monoclinic In5P2As3 (C2), (100) slab, 14.2 Å film by HSE06 => surface energy γ 0.88 J/m2
trigonal InGaPSb (P3m1), (11-20) slab, 4.2 Å film by r2SCAN (remark: doubtful: it includes the strain energy of another functional's geometry) => surface energy γ 0.27 J/m2
trigonal Sc6Sn2O (scandium tin oxide) (P-3m1), (0001) slab, 5.1 Å film by HSE06 (remark: doubtful: it includes the strain energy of another functional's geometry) => surface energy γ 1.22 J/m2
monoclinic calcium metavanadate (C2/c), (110) slab, 14.0 Å film by WC (remark: doubtful: it includes the strain energy of another functional's geometry) => surface energy γ 0.42 J/m2